Computed values

Formula & Symmetry & Case & experiment & Functional & Computed VBM–CBM gap [eV] \\
\hline
ZrV$_2$CN$_2$(11$\bar{2}$0) slab & P3m1 & 6.1 Å slab & - & r2SCAN & 0.00 \\
corundum-type In2O3 & R-3c & (0001) surface, 7.4 Å film & bulk In2O3 (corundum (α), R-3c): optical gap = 3.7 eV & HSE06@PBE & 2.84 \\